Q: What does GGA-PBEsol give for Hf5Ga2C3 in R-3m (at 12 GPa)?
A: The DOS within ~0.2 eV of E_F is 0.236 states/eV per atom.

Q: What does HSE06 give for CaAg3Ge in P4mm, No. 99?
A: The DOS within ~0.2 eV of E_F is 0.388 states/eV per atom.

Q: What does vdW-DF-C09 give for Ti2TaNb3 in Cmmm, No. 65 (in the Ti2TaMo3 lattice)?
A: The DOS within ~0.2 eV of E_F is 1.583 states/eV per atom.

Task: estimate the GGA-PBEsol result for MnRh2Al in Fm-3m, No. 225.
Answer: DOS within ~0.2 eV of E_F 0.577 states/eV per atom, Fermi velocity averaged over the Fermi surface 2.027 10⁵ m/s, spin polarization P close to the Fermi level 87.84 % and maximum local spin moment 3.378 μ_B

Task: estimate the r²SCAN+SOC result for TiSi in Cmcm, No. 63.
Answer: DOS within ~0.2 eV of E_F 0.353 states/eV per atom and Fermi velocity averaged over the Fermi surface 3.397 10⁵ m/s

Task: estimate the HISS result for MgNi2Si2 in I4/mmm, No. 139.
Answer: DOS within ~0.2 eV of E_F 0.370 states/eV per atom

Task: estimate the OFR2 result for Pt2B in P63/mmc (+2.25% biaxial strain in the (0001) plane).
Answer: DOS within ~0.2 eV of E_F 0.554 states/eV per atom and avg. in-plane stress (+ = tension) 6.459 GPa

Q: What does OFR2 give for CoTeI in Pmmn (+2.4% uniaxial strain along [100], other dimensions held)?
A: The DOS within ~0.2 eV of E_F is 0.400 states/eV per atom.

Q: What does PBEsol+SOC give for Sr2Co3O5 in Immm?
A: The DOS within ~0.2 eV of E_F is 0.876 states/eV per atom, the maximum local spin moment is 2.211 μ_B and the magnitude of the largest atomic orbital magnetic moment is 0.168 μ_B.

Task: estimate the r²SCAN+rVV10 result for Pd2Ni3Sn2 in R-3m, No. 166.
Answer: DOS within ~0.2 eV of E_F 0.567 states/eV per atom

Q: What does r²SCAN+SOC give for Sc2HfAu in P4/mmm, No. 123 (in the Sc2HfCu lattice)?
A: The DOS within ~0.2 eV of E_F is 0.865 states/eV per atom.

Q: What does LDA give for TaN2F4 in P-1 (remark: doubtful: the cell's symmetry or starting geometry may have kept it from a lower structure)?
A: The DOS within ~0.2 eV of E_F is 0.677 states/eV per atom.

Task: estimate the LDA result for TiGe in P-6m2, No. 187 (in the SnGe lattice).
Answer: DOS within ~0.2 eV of E_F 1.322 states/eV per atom, spin polarization P close to the Fermi level 23.51 % and maximum local spin moment 0.251 μ_B

Q: What does HSE06 give for TaPd2 in Immm, No. 71?
A: The DOS within ~0.2 eV of E_F is 0.455 states/eV per atom and the Fermi velocity averaged over the Fermi surface is 6.082 10⁵ m/s.

Q: What does r²SCAN give for Nb3Au2 in I4/mmm, No. 139 (+3% uniaxial strain parallel to [100])?
A: The DOS within ~0.2 eV of E_F is 0.647 states/eV per atom, the E_strain is 6.338 meV atom⁻¹ and the uniaxial stress (tension positive) is 3.667 GPa.

Q: What does GGA-PBEsol give for MgPdTe in F-43m, No. 216?
A: The DOS within ~0.2 eV of E_F is 0.092 states/eV per atom, the Hill shear modulus is 24.88 GPa, the E_Hill is 68.06 GPa, the elastic tensor component C11 is 110.6 GPa, the elastic tensor component C12 is 73.52 GPa and the elastic tensor component C44 is 30.29 GPa.

Q: What does GGA-PBEsol give for RhNiCu2 in Fm-3m?
A: The DOS within ~0.2 eV of E_F is 1.391 states/eV per atom, the Fermi velocity averaged over the Fermi surface is 1.803 10⁵ m/s, the spin polarization P close to the Fermi level is -64.37 %, the elastic tensor component C11 is 196.0 GPa, the elastic tensor component C12 is 209.8 GPa and the elastic tensor component C44 is 122.5 GPa.

Q: What does BLYP give for MgHfIrGa in F-43m, No. 216?
A: The DOS within ~0.2 eV of E_F is 0.485 states/eV per atom and the Fermi velocity averaged over the Fermi surface is 4.978 10⁵ m/s.

Q: What does LDA give for BaO2 in Fm-3m, No. 225 (remark: doubtful: a missing or small moment may come from starting with too little spin, or none)?
A: The DOS within ~0.2 eV of E_F is 2.633 states/eV per atom, the Fermi velocity averaged over the Fermi surface is 1.384 10⁵ m/s and the relative energy vs. the I4/mmm polymorph is 942.1 meV atom⁻¹.

Q: What does optPBE-vdW give for PtPd3 in Cmmm, No. 65?
A: The DOS within ~0.2 eV of E_F is 2.150 states/eV per atom and the Fermi velocity averaged over the Fermi surface is 2.500 10⁵ m/s.

Q: What does GGA-PBEsol give for Ca6InGaO2 in Fm-3m, No. 225 (external pressure of 2 GPa)?
A: The DOS within ~0.2 eV of E_F is 0.743 states/eV per atom.

Task: estimate the r²SCAN result for CaAuAgGe2 in I-4m2, No. 119 (in the CaAuCuGe2 lattice).
Answer: DOS within ~0.2 eV of E_F 0.252 states/eV per atom

Task: estimate the r²SCAN result for Rh5Cu in P4/mmm, No. 123 (external pressure of 8 GPa).
Answer: DOS within ~0.2 eV of E_F 1.208 states/eV per atom

Q: What does r²SCAN give for RhPt2Zn in Cmmm, No. 65 (biaxially strained by -3% in the (001) plane)?
A: The DOS within ~0.2 eV of E_F is 0.758 states/eV per atom, the Fermi velocity averaged over the Fermi surface is 5.015 10⁵ m/s, the E_strain is 35.26 meV atom⁻¹ and the avg. in-plane stress (+ = tension) is -12.32 GPa.

Q: What does WC give for SrAg2O2 in P-3m1, No. 164?
A: The DOS within ~0.2 eV of E_F is 0.500 states/eV per atom.

Task: estimate the r²SCAN result for FeS in P4/nmm (+1% uniaxial strain along [100]).
Answer: DOS within ~0.2 eV of E_F 0.447 states/eV per atom and Fermi velocity averaged over the Fermi surface 3.563 10⁵ m/s

Q: What does LDA give for TiZrTaSe6 in P3m1 (+0.75% biaxial strain in the (0001) plane)?
A: The DOS within ~0.2 eV of E_F is 0.424 states/eV per atom, the E_strain is 1.042 meV atom⁻¹ and the avg. in-plane stress (+ = tension) is 1.113 GPa.

Task: estimate the LAK result for MgTiNi4 in F-43m, No. 216 (in the MgHfNi4 lattice).
Answer: DOS within ~0.2 eV of E_F 0.792 states/eV per atom

Q: What does rVV10 give for Ti2S2SeTe in P3m1, No. 156?
A: The DOS within ~0.2 eV of E_F is 0.441 states/eV per atom.

Q: What does r²SCAN give for CaPtAl2 in R3m, No. 160?
A: The DOS within ~0.2 eV of E_F is 0.381 states/eV per atom, the Fermi velocity averaged over the Fermi surface is 7.351 10⁵ m/s, the intraband plasma frequency ω_p (isotropic average) is 5.359 eV, the free-carrier plasma energy in the ab plane is 5.660 eV, the c-axis Drude plasma frequency is 4.698 eV and the orientation-averaged ρλ product is 13.75 10⁻¹⁶ Ω m².

Task: estimate the r²SCAN result for Cd3PbSe4 in Pmmm, No. 47 (in the Ca3PbSe4 lattice).
Answer: DOS within ~0.2 eV of E_F 0.104 states/eV per atom

Q: What does r²SCAN give for YAg in P63/mmc?
A: The DOS within ~0.2 eV of E_F is 0.844 states/eV per atom, the Hill shear modulus is 11.45 GPa, the E_Hill is 32.33 GPa, the elastic tensor component C11 is 65.07 GPa, the elastic tensor component C12 is 57.68 GPa and the elastic tensor component C13 is 57.99 GPa.